compound	symmetry	case	functional	remark	γ_surf [J/m²]
GeTeSe	P21/m	(101) surface	r2SCAN+rVV10	-	0.3
ScNiAl2	Cmcm	(041) surface, no spin	DFT-r2SCAN	-	1.8
RbPO3	P212121	(011) surface	DFT-r2SCAN	-	0.3
Fe4Co4C	I4/mmm	(103) surface	DFT-r2SCAN	-	2.2
Ca4P2Te	I-42d	(100) surface	r2SCAN+rVV10	-	0.8
TiMoFe4	F-43m, no. 216	(210) surface plane	DFT-r2SCAN	-	2.7
AgSbTe	P-1, no. 2	(100) surface plane	r2SCAN+rVV10	-	0.4
Al3VO7	C2	(110) surface	DFT-r2SCAN	may be polar	1.4
Li3In3Sn5	P-42m, no. 111	(111) surface plane	r2SCAN+rVV10	-	0.6
Sc2Bi	P4/nmm, no. 129	(001) surface plane	r2SCAN+rVV10	-	0.8
Cs2AgI	Fm-3m, no. 225	(321) surface plane	DFT-r2SCAN	-	0.1
wurtzite aluminum arsenide	P63mc, no. 186	(11-20) surface plane	DFT-r2SCAN	-	0.8
K2MgSn	P63/mmc, no. 194	(0001) surface plane	DFT-r2SCAN	-	0.1
Ta2Mn3Al	R-3m	(02-21) surface	DFT-r2SCAN	-	2.5
Mn2FeRu	I4/mmm	(100) surface	DFT-r2SCAN	-	2.3
InSn2As	Pmmn	(021) surface	r2SCAN+rVV10	-	0.7
Mn2GaC	P63/mmc	(10-11) surface	DFT-r2SCAN	-	1.5
Cr2Ru3Al	P-3m1, no. 164	(10-13) surface plane	DFT-r2SCAN	-	2.7
ThMn4C4	I4/m, no. 87	(130) surface plane	DFT-r2SCAN	-	1.6
Zr2TiO6	P-1, no. 2	(10-2) surface plane	DFT-r2SCAN	-	0.8
orthorhombic CoSe2	Pnnm	(120) surface	DFT-r2SCAN	-	0.5
Zr4IrSi4	C2/m	(10-1) surface	DFT-r2SCAN	-	2.0
BeCN2	Pna21	(120) surface	DFT-r2SCAN	-	1.6
chromium arsenide (CrAs)	P63/mmc, no. 194	(10-11) surface plane	DFT-r2SCAN	-	1.4